Calculated properties

crystal & symmetry & case & functional & remark & result \\
\hline
C$_{32}$H$_{22}$F$_{10}$N$_2$O$_6$ & No. 2 & vacant hydrogen site, Wyckoff 2i, at 0.26 0.74 0.36 in direct coordinates & r2SCAN+rVV10 with HSE06 band edges & further charges may be stable & unpaired electrons (charge +1) 0.00; unpaired electrons (charge 0) 1 \\
y-Y$_2$Si$_2$O$_7$ & - & carbon substitutional on oxygen, site multiplicity 2, Wyckoff letter e, coordinates 0.99 0.25 0.34 & r2SCAN with HSE06 band edges & further charges may be stable & unpaired electrons (charge +4) 0.00; unpaired electrons (charge +2) 0.00; unpaired electrons (charge 0) 2; unpaired electrons (charge -1) 1; unpaired electrons (charge -2) 0.00 \\